At the PBE level, V_Si^0 in Hf3Si3N8 (space group R3) (supercell of 28 atoms) shows an average outward relaxation of the first-neighbor shell around the defect of 0.480 Å and a largest host-atom relaxation distance of 1.027 Å. At the r²SCAN+D3(BJ) level, a nanosheet of Sn4TeS3Se4 (space group P3m1) (2 layers thick) shows an electron effective mass m* of 0.32 m₀.